DFT results

aqueous [Fe(C7H6N2)(H2O)5]³⁺, octahedral, sextet, ligand bound by 1 ring N, protonated at ring N; ligand, in any protonation state: benzimidazole / ωB97M-V/SMD//B3LYP-D4 with no outer waters / ligand ring N–Fe Wiberg bond order 0.37 / lowest Wiberg index between iron and an aqua ligand 0.21 / largest Fe–O(water) Wiberg bond index 0.25